Calculated properties

Compound, Case, Functional, Remark, Result
aqueous-phase Ti–O bond scission by HF + H3O⁺ in the TiO2 model cluster Ti(OH)3-OTi(OH)3, "3 additional explicit water molecules, 1 M preassociated etchant, incoming ligand binds to the metal first", ωB97M-V/C-PCM//B3LYP-D4, "this method missed its lab check; rough, as its top isn't a saddle; the metal has fewer neighbors than in many solids, so may react far more easily than its film; the metal may hold too few waters; ωB97M-V's barriers on metals are below measured ones; forms with a further bridge, which can be much lower, were left out", "ΔG‡(25 °C, largest rise from reactants or any earlier minimum) 81.4 kJ mol⁻¹; log10 of the reaction rate per bond in 1/s from the Eyring equation at 25 °C with the preassociated etchant complex at 1 M -1.5"
"aqueous cleavage of the Si-O bond of Si-OH at a corner of the cage Si4O6, whose other corners bear H (a cluster model of SiO2) by HF2⁻", "explicit solvation by 3 further H2O, 1 mol dm⁻³ etchant, by an associative mechanism", r2SCAN-D4/SMD//B3LYP-D4, this method missed its lab check, "ΔG‡(25 °C, largest rise from reactants or any earlier minimum) 29.6 kJ mol⁻¹; log10 of the pseudo-first-order Eyring rate constant per bond in s⁻¹ at 25 °C and 1 mol/L etchant 7.6"
"In(OH)2(H2O)-AsH2 + H2O2 reaction in water (In–As bond oxidation, cluster model of InAs)", "2 additional explicit water molecules, 1 M etchant, stepwise oxidation", ωB97M-V/C-PCM//B3LYP-D4, "this method missed its lab check; probably too high, as this functional overestimates saddles with a long O-O bond; the metal has fewer neighbors than in many solids, so may react far more easily than its film; the metal may hold too few waters; ωB97M-V's barriers on metals are below measured ones", "ΔG‡(25 °C, largest rise from reactants or any earlier minimum) 121.8 kJ mol⁻¹; log10 of the pseudo-first-order Eyring rate constant per bond in s⁻¹ at 25 °C and 1 mol/L etchant -8.6"
the aqueous cleavage of the Zr-O bond of ZrF3-OZr(OH)3 (a cluster model of ZrO2) by water, "3 further explicit waters, in pure water, hydrolysis", ωB97M-V/SMD//B3LYP-D4, "this method missed its lab check; the metal has fewer neighbors than in many solids, so may react far more easily than its film; the metal may hold too few waters; ωB97M-V's barriers on metals are below measured ones; forms with a further bridge, which can be much lower, were left out", "ΔG‡(25 °C, largest rise from reactants or any earlier minimum) 50.5 kJ mol⁻¹; log10 of the per-bond transition state theory rate in s⁻¹ at 25 °C in pure H2O 3.9"
scission of the Si-N bond of Si(NH2)F2-NHSiH3 (a Si3N4 model cluster) by H2F3⁻ in aqueous solution, "plus 3 explicit H2O, etchant conc. 1 M, proceeding associatively on a path other than the lowest found", ωB97M-V/C-PCM//B3LYP-D4, "this method missed its lab check; rough, as a constrained structure stands in for a saddle; ωB97M-V's Si-N barriers are far below those from measured etch rates", "ΔG‡(25 °C, largest rise from reactants or any earlier minimum) 44.5 kJ mol⁻¹"